| Crystal | Symmetry | System | Method | Remark | Result |
|---|---|---|---|---|---|
| tetragonal Na₂PdH₄ (100) | I4/mmm, No. 139 | 13.1 Å film | LAK | doubtful: it includes the strain energy of another functional's geometry | specific surface energy 0.39 J/m^2 |
| TiPtNiZn | I-4m2 | - | WC | doubtful: the average over energy may be far from the value at the Fermi level itself, and can even change the other way | DOS within ~0.2 eV of EF 0.619 states/eV per atom |
| WCr | Pm-3m | - | PBEsol | - | average volume per atom 13.4 Å³ per atom |
| Ba2PtSi | R3m | neutral Si vacancy, 28-atom cell, from the pure elements | HSE06 | doubtful: it includes the strain energy of another functional's geometry | ΔEf 1.35 eV |
| tetragonal CaZn₄Ge₃ | P4/mmm, No. 123 | neutral Ca vacancy, 32-atom cell, from the pure elements | LDA | doubtful: it includes the strain energy of another functional's geometry | ΔEf 2.40 eV |
| Pt5S4 | P21/c | - | r2SCAN | - | density 12.07 g/cm3; nearest-neighbor distance averaged over all atoms 2.356 Å; lattice constant a 6.432 Å; b-axis length 4.486 Å; lattice parameter c 10.74 Å; angle β between the conventional lattice vectors a and c 101.6 deg |
| Sc2Fe2CSn2 | C2/m | (010) surface, 5.1 Å film | PBEsol | - | specific surface energy 1.66 J/m^2 |
| orthorhombic LiLuRhSb | Imm2, No. 44 | - | PBEsol | - | average volume per atom 17.0 Å³ per atom |
| perovskite InCrO₃ (100) | - | 5.4 Å film | HSE06 | not the ground state | CBM depth below vacuum 4.43 eV |
| orthorhombic TaPd₂ | Immm, No. 71 | As dopant on a Pd site, 1 in 18 | SevenNet-l3i5 (machine-learned potential) | - | substitution energy E_sub 0.23 eV |
| orthorhombic La₃Ga₄ | Immm, No. 71 | - | PET-MAD-S 1.6 (machine-learned potential) | - | formation energy from the elements -0.74 eV atom⁻¹ |
| orthorhombic Ti₃PdAl₂ | Cmmm, No. 65 | - | EAM (force field) | doubtful: it relaxed to a cell whose proportions differ from the given one's by over 8% | G_VRH 27.78 GPa; E_VRH 75.94 GPa; VRH Poisson's ratio 0.367; isotropic aggregate VP 5.183 km s⁻¹; polycrystalline shear wave velocity 2.375 km s⁻¹; θD^el 309.4 K |